Calculated properties

Calculations on the (010) surface of Sn7TaW8O32 in P1 with r²SCAN yield a surface energy of 0.45 J/m². Calculations on the (20-21) face of hexagonal IrB in P-6m2 with r²SCAN yield a surface energy of 2.07 J/m². With r²SCAN, we obtain for the (10-1) face of monoclinic Mg<sub>7</sub>Zn<sub>16</sub>SnS<sub>24</sub> in Pm a surface energy of 0.44 J/m². Calculations on the (10-11) face of trigonal CaMg<sub>2</sub>Sb<sub>2</sub> in P-3m1 with r²SCAN yield a surface energy of 0.46 J/m². With r²SCAN, we obtain for the (103) face of tetragonal MgCdO<sub>2</sub> in I-42d a surface energy of 1.43 J/m². Calculations on the (010) surface of Y2Ni5Cu5 in Pmmm (no spin) with RPBE yield a surface energy of 1.42 J/m². Calculations on the (10-13) surface of MgPdSi in P63/mmc with r²SCAN (remark: perhaps lowered by a distortion) yield a surface energy of 0.82 J/m². With PBEsol, we obtain for the (221) face of cubic Nb<sub>6</sub>RhAu in Pm-3 a surface energy of 2.67 J/m². Calculations on the (001) face of monoclinic IrTe<sub>2</sub> in C2/m with r²SCAN yield a surface energy of 0.65 J/m². With r2SCAN+rVV10, we obtain for the (210) face of orthorhombic La<sub>5</sub>Au<sub>2</sub>As in Pbam a surface energy of 0.96 J/m². Calculations on the (132) face of orthorhombic ScPt<sub>2</sub>Si in Cmcm with r2SCAN+rVV10 yield a surface energy of 2.06 J/m². With r2SCAN+rVV10, we obtain for the (111) face of orthorhombic CdTiO<sub>3</sub> in Pna2<sub>1</sub> a surface energy of 1.51 J/m². Calculations on the (041) face of orthorhombic ScTe<sub>5</sub> in Cmcm with r2SCAN+rVV10 yield a surface energy of 0.23 J/m². With r²SCAN, we obtain for the (001) face of orthorhombic TaMoB<sub>2</sub> in Amm2 a surface energy of 3.07 J/m². With r²SCAN, we obtain for the (11-2) face of monoclinic La<sub>2</sub>ScGaO<sub>6</sub> in P2<sub>1</sub>/c (remark: perhaps lowered by a distortion) a surface energy of 1.20 J/m². Calculations on the (10-10) surface of In7Te10 in R32 with r²SCAN (remark: perhaps lowered by a distortion) yield a surface energy of 0.24 J/m². Calculations on the (111) face of tetragonal Sc<sub>2</sub>Co<sub>5</sub>GaB<sub>2</sub> in P4/mbm (no spin) with PBEsol yield a surface energy of 2.75 J/m². With r²SCAN, we obtain for the (101) surface of PrNiBi2 in P4/nmm (no spin) a surface energy of 0.67 J/m². With r²SCAN, we obtain for the (102) face of tetragonal CdBeSi<sub>2</sub>N<sub>4</sub> in I-4 a surface energy of 1.94 J/m². With r²SCAN, we obtain for the (111) face of tetragonal Cu<sub>3</sub>AsS<sub>4</sub> in I-42m a surface energy of 0.38 J/m². Calculations on the (111) surface of SmRh in Pm-3m with r²SCAN yield a surface energy of 1.31 J/m². Calculations on the (010) face of orthorhombic La<sub>2</sub>Cu<sub>2</sub>Ga in Immm with r²SCAN yield a surface energy of 0.90 J/m². Calculations on the (10-2) surface of Ba2SnSb3 in Pm with r2SCAN+rVV10 yield a surface energy of 0.47 J/m². With r²SCAN, we obtain for the (211) face of tetragonal Zr<sub>4</sub>CoPd in P4/mcc (no spin) a surface energy of 1.80 J/m². With r²SCAN, we obtain for the (021) surface of ZrInSn in Cmcm a surface energy of 1.16 J/m². With r²SCAN, we obtain for the (331) surface of MgZn3S4 in P-43m a surface energy of 0.77 J/m². Calculations on the (001) face of orthorhombic Zr<sub>2</sub>AlSi in Amm2 with r²SCAN yield a surface energy of 1.89 J/m². With r²SCAN, we obtain for the (301) face of orthorhombic CuSbTe in Pnma a surface energy of 0.34 J/m². Calculations on the (10-12) face of hexagonal SrIn<sub>2</sub> in P6<sub>3</sub>/mmc with r2SCAN+rVV10 yield a surface energy of 0.83 J/m². With r²SCAN, we obtain for the (11-21) face of hexagonal NdMgGa in P-62m a surface energy of 1.09 J/m². With r2SCAN+D4, we obtain for the (061) face of orthorhombic YAlC in Cmcm a surface energy of 1.50 J/m². With r2SCAN+rVV10, we obtain for the (310) surface of Zr3Ge in P42/n a surface energy of 2.08 J/m².